DFT results

- LiPd2Be(331) slab (Fm-3m): DFT (r2SCAN) surface formation energy 1.55 J/m^2